Task: estimate the hybrid DFT (HSE06) result for F on O's site next to interstitial F in monoclinic HfO2 (P21/c) (in its lowest form at each charge) (remark: the supercell may bias an open shell's anisotropy; not checked against measurements).
Answer: defect level E(0/-1) − E_v, hydrostatic strain with ΔV/V₀ = -1.5% 5.696 eV, defect level E(0/-1) − E_v, hydrostatic strain with ΔV/V₀ = +1.5% 5.599 eV, thermodynamic transition level ε(0/-1) relative to the valence band maximum under -2% biaxial strain in the (001) plane 5.783 eV, thermodynamic transition level ε(0/-1) relative to the valence band maximum under +2% biaxial strain in the (001) plane 5.551 eV, Fermi level above E_V at which the stable charge state changes between 0 and -1, at -1% strain under uniaxial stress along [100] 5.706 eV and Fermi level above E_V at which the stable charge state changes between 0 and -1, at +1% strain under uniaxial stress along [100] 5.573 eV

Q: What does hybrid DFT (HSE06) give for a cobalt dopant on a gallium site in beta-Ga2O3 (charge-state-specific ground-state geometry) (remark: the spin is unsure; the supercell may bias an open shell's anisotropy; a doubtful electronic state; not checked against measurements)?
A: The defect level E(0/-1) − E_v, hydrostatic strain with ΔV/V₀ = -1.5% is 2.620 eV, the defect level E(0/-1) − E_v, hydrostatic strain with ΔV/V₀ = +1.5% is 2.353 eV, the thermodynamic transition level ε(0/-1) relative to the valence band maximum under -2% biaxial strain in the (001) plane is 2.753 eV, the thermodynamic transition level ε(0/-1) relative to the valence band maximum under +2% biaxial strain in the (001) plane is 2.113 eV, the Fermi level above E_V at which the stable charge state changes between 0 and -1, at -1% strain under uniaxial stress along [100] is 2.511 eV and the Fermi level above E_V at which the stable charge state changes between 0 and -1, at +1% strain under uniaxial stress along [100] is 2.455 eV.

Task: estimate the hybrid DFT (HSE06) result for a nitrogen antisite on the aluminum site in wurtzite AlN (P63mc, No. 186) (charge-state-specific ground-state geometry) (remark: not checked against measurements).
Answer: defect level E(+2/+1) − E_v, hydrostatic strain with ΔV/V₀ = -1.5% 1.391 eV, defect level E(+2/+1) − E_v, hydrostatic strain with ΔV/V₀ = +1.5% 1.212 eV, thermodynamic transition level ε(+2/+1) relative to the valence band maximum under -2% biaxial strain in the (001) plane 1.760 eV, thermodynamic transition level ε(+2/+1) relative to the valence band maximum under +2% biaxial strain in the (001) plane 0.776 eV, defect level E(+2/+1) − E_v in the most stable orientation, uniaxially stressed along [100] to -1% strain 1.304 eV and defect level E(+2/+1) − E_v in the most stable orientation, uniaxially stressed along [100] to +1% strain 1.165 eV

Q: What does hybrid DFT (HSE06) give for F on C's site next to N on C's site in 4H-SiC (P63mc) (in its lowest form at each charge) (remark: not checked against measurements)?
A: The defect level E(0/-1) − E_v, hydrostatic strain with ΔV/V₀ = -1.5% is 3.082 eV, the defect level E(0/-1) − E_v, hydrostatic strain with ΔV/V₀ = +1.5% is 3.050 eV, the thermodynamic transition level ε(0/-1) relative to the valence band maximum under +2% biaxial strain in the (001) plane is 2.752 eV and the defect level E(0/-1) − E_v in the most stable orientation, uniaxially stressed along [100] to +1% strain is 3.021 eV.

Q: What does hybrid DFT (HSE06) give for As on Si's site next to interstitial O in alpha-quartz SiO2 (P3221) (in its lowest form at each charge) (remark: the supercell may bias an open shell's anisotropy; not checked against measurements)?
A: The defect level E(+1/0) − E_v, hydrostatic strain with ΔV/V₀ = -1.5% is 2.279 eV, the defect level E(+1/0) − E_v, hydrostatic strain with ΔV/V₀ = +1.5% is 2.261 eV, the thermodynamic transition level ε(+1/0) relative to the valence band maximum under -2% biaxial strain in the (001) plane is 2.350 eV, the thermodynamic transition level ε(+1/0) relative to the valence band maximum under +2% biaxial strain in the (001) plane is 2.206 eV, the defect level E(+1/0) − E_v in the most stable orientation, uniaxially stressed along [100] to -1% strain is 2.281 eV and the defect level E(+1/0) − E_v in the most stable orientation, uniaxially stressed along [100] to +1% strain is 2.249 eV.

Q: What does hybrid DFT (HSE06) give for a fluorine–fluorine defect pair (F_O–F_O) in alpha-Al2O3 (charge-state-specific ground-state geometry) (remark: not checked against measurements)?
A: The defect level E(0/-2) − E_v, hydrostatic strain with ΔV/V₀ = -1.5% is 7.791 eV, the defect level E(0/-2) − E_v, hydrostatic strain with ΔV/V₀ = +1.5% is 7.693 eV, the thermodynamic transition level ε(0/-2) relative to the valence band maximum under -2% biaxial strain in the (001) plane is 7.702 eV, the defect level E(0/-2) − E_v in the most stable orientation, uniaxially stressed along [100] to -1% strain is 7.720 eV and the defect level E(0/-2) − E_v in the most stable orientation, uniaxially stressed along [100] to +1% strain is 7.664 eV.

Q: What does hybrid DFT (HSE06) give for a substitutional rhodium atom in C (Fd-3m, No. 227) (charge-state-specific ground-state geometry) (remark: the spin is unsure)?
A: The defect level E(0/-1) − E_v, hydrostatic strain with ΔV/V₀ = -1.5% is 4.245 eV, the defect level E(0/-1) − E_v, hydrostatic strain with ΔV/V₀ = +1.5% is 4.187 eV, the charge transition level ε(0/-1) relative to the VBM at -2% biaxial strain in the (001) plane, most favorable defect orientation is 4.001 eV, the charge transition level ε(0/-1) relative to the VBM at +2% biaxial strain in the (001) plane, most favorable defect orientation is 3.700 eV, the defect level E(0/-1) − E_v in the most stable orientation, uniaxially stressed along [110] to -1% strain is 4.123 eV and the defect level E(0/-1) − E_v in the most stable orientation, uniaxially stressed along [110] to +1% strain is 3.974 eV.

Task: estimate the hybrid DFT (HSE06) result for Ge on Si's site in β-Si3N4 (P63/m) (in its lowest form at each charge) (remark: not checked against measurements).
Answer: defect level E(0/-2) − E_v, hydrostatic strain with ΔV/V₀ = -1.5% 4.761 eV, defect level E(0/-2) − E_v, hydrostatic strain with ΔV/V₀ = +1.5% 4.703 eV, thermodynamic transition level ε(0/-2) relative to the valence band maximum under -2% biaxial strain in the (001) plane 4.843 eV, thermodynamic transition level ε(0/-2) relative to the valence band maximum under +2% biaxial strain in the (001) plane 4.560 eV, defect level E(0/-2) − E_v in the most stable orientation, uniaxially stressed along [100] to -1% strain 4.708 eV and defect level E(0/-2) − E_v in the most stable orientation, uniaxially stressed along [100] to +1% strain 4.672 eV